Crystal  Space group  System  Method  Average outward relaxation of the first-neighbor shell around the defect [Å]  Maximum host-atom displacement [Å]
ordered GaP0.375As0.625  No. 8  neutral P on the As site (site 2 of 5), 32-atom cell  r2SCAN  -0.055  0.065
Cu3ZnTe4  P-43m  neutral Cu-on-Te antisite, 32-atom cell  r2SCAN  -0.229  0.526